Computed values

LuO6ScY2 (P-6m2, No. 187), (11-20)-oriented surface, 5.4 Å thick film by HSEsol+SOC -> theoretical bandgap 3.8 eV
LaAg2Sn2 (P4/nmm), In substituting for Sn (4-fold site), 12.5% In by vdW-DF-cx -> density of states within about 0.4 eV of the Fermi energy 0.410 states/eV per atom
Ag2Al4CuIr (P3m1, No. 156), (11-20)-oriented surface, 10.5 Å thick film by r²SCAN (remark: doubtful: the cells may differ in a second way, such as a distortion that only some of them made, so their differences needn't come from the stated change) -> density of states within about 0.2 eV of the Fermi energy 0.327 states/eV per atom
BrF2K3 (Immm, No. 71), (1 0 0)-oriented surface, 4.3 Å thick film by HSEsol -> theoretical minimum direct energy gap 5.251 eV
Co2MnTa (Fm-3m, No. 225) by r²SCAN -> total magnetic moment per atom 1.5 Bohr magnetons per atom
NbW (Cmmm, No. 65), (0 1 0)-oriented surface, 4.5 Å thick film by r²SCAN -> density of states within about 0.2 eV of the Fermi energy 1.154 states/eV per atom
Au2ScSi (Cmcm, No. 63), (0 0 1)-oriented surface, 10.4 Å thick film by GGA-PBEsol -> density of states within about 0.2 eV of the Fermi energy 0.558 states/eV per atom
CdPb2S3 (Immm, No. 71), (1 0 0)-oriented surface, 4.0 Å thick film by TPSS -> valence band maximum below the vacuum level 4.8 eV
Mg11ScZn (C2/m, No. 12) by r2SCAN+rVV10 -> density of states within about 0.4 eV of the Fermi energy 0.400 states/eV per atom
scheelite-type BaWO4 (I41/a), Na substituting for Ba, 1 in 8 by BEEF-vdW -> theoretical widest band gap in the vicinity of the Fermi level 4.768 eV, theoretical energy gap between occupied and unoccupied states 0.000 eV
Cd5Se2Te3 (Cm), I substituting for Se, 1 in 6 by HSE06 (remark: doubtful: it includes the strain energy of another functional's geometry) -> substitution energy 1.3 eV
HfNbSn2S8 (P3m1), Br substituting for S (site 7 of 8), 1 in 24 by r2SCAN+D3(BJ) (remark: doubtful: the cells may differ in a second way, such as a distortion that only some of them made, so their differences needn't come from the stated change) -> substitution energy 0.3 eV